DFT results

Compound & Case & Functional & Remark & Result \\
\hline
a-In–Ga–Zn–O with cation ratio In:Ga:Zn = 1:1:2 & Ga atom (bonded to 4 O at 1.84 to 1.95 Å), pristine, quenched model 8 & r2SCAN & such values missed their lab check; a learned potential made the glass & quadrupole coupling C_Q of ⁷¹Ga -20.7 MHz; field-gradient asymmetry η 0.37 \\
decomposition of surface-bound CH$_{3}$CH$_{2}$I to surface-bound CH$_{3}$CHI and H on Ir(111) with 2.9 coadsorbed CH$_{2}$CHCH$_{2}$ per nm² & surface cell area 1.03 nm² & optB88-vdW//rev-vdW-DF2 & not checked against measurements & reaction energy (each species adsorbed separately) -0.03 eV \\
a-In–Ga–Zn–O with cation ratio In:Ga:Zn = 5:1:6 & O atom (bonded to 4 In at 2.09 to 2.37 Å), pristine, quenched model 7 & HSE06 on r2SCAN geometries & such values missed their lab check; a learned potential made the glass & quadrupole coupling C_Q of ¹⁷O 2.99 MHz \\
non-crystalline Al$_{2}$O$_{3}$ carrying 7.2 OH per nm² of surface & C atom (bonded to H and 2 C) of intact adsorbed 2,2,6,6-tetramethyl-3,5-heptanedione (enol), adsorbed at an areal density of 0.45/nm² & HSE06 ΔSCF on r2SCAN+rVV10 geometries & not checked against measurements; one small patch, and a learned potential made the glass; the surface is metastable, as it has a lower form & core-level C 1s binding-energy shift (relative to C bonded to H and 2 C in gaseous Hthd) 0.35 eV \\
Y at the Σ3 (112)[1-10] symmetric tilt grain boundary in bcc Mo & one solute atom per 0.73 nm² & r2SCAN & not checked against measurements & free-surface segregation energy from a substitutional site in bulk Mo (negative if bound) (solute at its most stable site on either fracture surface) -3.01 eV \\
reactant complex of the gas-phase abstraction Co(tmeda)Cl2 + O → Co(CH3N(CH2)CH2CH2N(CH3)CH3)Cl2 + OH & quartet; tmeda: tetramethylethylenediamine & ωB97X-D3(BJ) & - & entropy at 298 K and 1 bar relative to the separated reactants -153.3 J/(mol K); Co-O distance (additional bond between the two reactants) 1.65 Å; Co-O Mayer bond order (additional bond between the two reactants) 1.43; total Hirshfeld charge on the first reactant's atoms 0.21 e; net spin population on the first reactant's atoms 2.01 \\
Si0.5Ge0.5(100)-(2×1), with one H on each dimer atom, then modified (added O: 13.1 per nm²) & recoil ejection of Si(OH)2 from the surface, kick along the outward normal to the group Si(OH)2 as a whole, which has 2 Si-O bonds to the surface and whose Si lies 1.80 Å below the highest atom, 1.22 nm² cell at 0 K, one trajectory after a recoil of 12.34 eV & r2SCAN molecular dynamics & - & gain in potential energy (at 8.46 fs) 1.97 eV; gain in potential energy (at 19.42 fs) 4.85 eV; gain in potential energy (at 34.04 fs) 6.75 eV; gain in potential energy (at 57.27 fs) 6.93 eV; gain in potential energy (at 102.44 fs) 8.80 eV \\
beta-Si$_{3}$N$_{4}$ & carbon–titanium complex (C$_\text{Si}$–Ti$_\text{Si}$), charge -3, spin 1/2, about C1 symmetry, nucleus: Si with 4 N at 1.67 to 1.76 Å, 3.32 Å from the atom with the most spin & r2SCAN on HSE06 geometries & - & net spin on the atom (in its Voronoi cell) 0.006 electrons \\